compound & space group & theory & energy of mixing from In3Al2P3Sb2 and Ga3Al2P3Sb2 in the Imm2 structure [meV/atom] \\
\hline
monoclinic ordered In0.1Ga0.5Al0.4P0.6Sb0.4 & C2, no. 5 & HSE & 0.460 \\